Computed values

Q: What does r2SCAN, for one domain at 0 K give for LiAlSiS4 (I-4)?
A: The absolute c-axis piezoelectric strain coefficient d_33 is 0.0 pC/N.

Task: estimate the PBEsol result for K2TlSbS3 (P213).
Answer: mean atomic volume 29.2 Å³/atom

Task: estimate the r2SCAN+rVV10 result for AgSbS2 (P21/m).
Answer: net spin moment 0.00 Bohr magnetons per atom

Task: estimate the r2SCAN+rVV10 result for In2TaCl6 (I4/mmm).
Answer: mean atomic volume 26.3 Å³/atom

Q: What does derived from perturbation theory for the dielectric response (r2SCAN) give for the cadmium aluminum chloride CdAlCl4 (P-1)?
A: The Δn (in-plane) is 0.003.

Task: estimate the r2SCAN result for wurtzite MnO.
Answer: net spin moment 0.00 Bohr magnetons per atom

Task: estimate the r2SCAN result for MgAu3 intermetallic (P63/mmc).
Answer: r2SCAN resistivity of a square wire of width 8 nm at 300 K 16.5 μΩ cm

Q: What does r2SCAN give for Ba2CdSi2O7 (P-421m)?
A: The mean atomic volume is 16.2 Å³/atom.

Q: What does r2SCAN give for the gadolinium rhodium tin hydride GdRhSnH2 (P63/mmc)?
A: The D_calc is 8.69 g/cm³, the decomposition energy ΔE_d (compound minus competing phases) is 50 meV per atom, the cohesive energy E_c is 4.12 eV atom⁻¹ and the electronic DOS g(E_F) is 0.40 per eV per atom.

Q: What does PBEsol give for cubic VC?
A: The e-ph-limited resistivity at 300 K, minimised over current direction is 28.05 μΩ cm, the ratio of the largest to the smallest principal resistivity is 1.00 and the square-wire resistivity ρ (w = 8 nm, T = 300 K) is 33.5 μΩ cm.

Task: estimate the r2SCAN result for Ra2Ba3Ge3 (Fmmm).
Answer: formation energy from the elements -0.57 eV atom⁻¹

Task: estimate the r2SCAN+D4 result for AtO3H (P212121).
Answer: mean atomic volume 11.0 Å³/atom

Q: What does r2SCAN, of the electrons alone, at long wavelengths give for the cesium zirconium oxide Cs2ZrO3 (Cmcm)?
A: The n is 1.825 and the Δn is 0.065.

Q: What does r2SCAN give for the rubidium strontium bismuth oxide RbSrBiO3 (P-3m1)?
A: The net spin moment is 0.00 Bohr magnetons per atom.

Q: What does PBEsol give for the lithium niobium selenide LiNb2Se4 (R-3m)?
A: The ω_log is 16.3 meV, the London penetration depth λ_L in the clean limit is 101 nm, the coherence length ξ of the defect-free superconductor is 98 nm, the relative width of the superconducting gap distribution on the Fermi surface is 53 % and the λ × mean-squared phonon energy is 238 meV².

Q: What does r2SCAN+rVV10 give for Li5Sb4 (I4/mmm)?
A: The net spin moment is 0.00 Bohr magnetons per atom.

Task: estimate the r2SCAN+rVV10 result for the iron nickel phosphide FeNiP4 (P2/m).
Answer: mean atomic volume 13.2 Å³/atom

Task: estimate the G0W0@r2SCAN result for SnB2O3F2 (P31m).
Answer: G0W0-corrected r2SCAN minimum direct band gap 7.49 eV and smallest vertical gap minus band gap by single-shot GW on r2SCAN orbitals 0.21 eV

Q: What does r2SCAN give for RbSbS2 (P-1)?
A: The conduction-band density of states effective mass is 3.138 m_0, the electron effective mass in the lightest direction is 0.364 m_0, the maximum directional electron effective mass is 4.037 m_0, the splitting between the lowest and next conduction bands at the conduction band minimum is 0.22 eV, the hole density-of-states effective mass is 5.383 m_0 and the lowest hole effective mass in any crystal direction is 2.555 m_0.

Task: estimate the r2SCAN result for the palladium beryllium hydride Pd3BeH (P4/mmm).
Answer: electrical resistivity at 300 K 16.8 μΩ cm

Task: estimate the r2SCAN result for Ag2BiInS4 (P2/m).
Answer: mean atomic volume 21.1 Å³/atom

Task: estimate the r2SCAN result for TiGeTe (P4/nmm).
Answer: mean atomic volume 21.7 Å³/atom

Q: What does optB86b-vdW give for the magnesium cadmium bromide MgCdBr4 (R-3m)?
A: The mean atomic volume is 27.9 Å³/atom.

Q: What does r2SCAN give for KGeSiH (P-3m1)?
A: The mean atomic volume is 20.5 Å³/atom.

Task: estimate the Boltzmann equation in PET-MAD, on a structure that the potential relaxed and DFT didn't result for Rb2S (Fm-3m) (temperature: 300).
Answer: Tr(κ_L)/3 at 300 K (BTE, ML interatomic potential) 2.90 W/mK, phonon thermal conductivity in the direction of highest conductivity at 300 K from Boltzmann transport calculations with an ML potential 2.90 W/mK, lowest directional lattice thermal conductivity at 300 K from the Boltzmann transport equation with a machine-learning interatomic potential 2.90 W/mK, ratio of maximum to minimum directional lattice thermal conductivity at 300 K from the Boltzmann transport equation with a machine learning interatomic potential 1.00, MLIP-BTE average κ_lat at 300 K with no isotope scattering 2.91 W/mK and avg. phonon linewidth/frequency (300 K, BTE, ML potential) 4.9 %

Task: estimate the r2SCAN+rVV10 result for the rubidium barium phosphide RbBaP (P4/nmm).
Answer: formation energy from the elements -0.82 eV atom⁻¹

Q: What does HSE06 give for the cesium lead bismuth telluride Cs2PbBi2Te5 (R3m)?
A: The calculated smallest direct band-gap energy E_g,dir is 1.48 eV.

Task: estimate the HSE06 result for Li3(OH)2I (Pmmn).
Answer: calculated E_g 4.49 eV

Task: estimate the PBEsol result for hexagonal ZrP (P63/mmc).
Answer: e-ph-limited resistivity at 300 K, minimised over current direction 21.79 μΩ cm, ratio of the largest to the smallest principal resistivity 1.55, resistivity due to phonon scattering at 77 K, calculated with Ziman's formula 2.73 μΩ cm, phonon-limited TCR at 300 K 0.39 % per K, Drude relaxation time at 300 K 20.4 fs and PBEsol plasma energy 3.12 eV

Task: estimate the PBEsol, quasi-harmonic to first order result for the cesium barium osmium phosphide CsBaOs4P4 (P4/mmm).
Answer: direction-averaged linear CTE at 300 K from PBEsol 10.3 ppm/°C, PBEsol mean coefficient of linear thermal expansion (CLTE) between 300 and 1000 K 10.8 ppm/°C and thermodynamic Gruneisen parameter γ_th from PBEsol at T = 300 K 1.10

Task: estimate the r2SCAN+rVV10 result for Tl3(SeO3)F (R3m).
Answer: electron effective mass m* 0.35 m_0

Task: estimate the r2SCAN result for Lu2RuIn intermetallic (P4/mmm).
Answer: calculated E_g 0.00 eV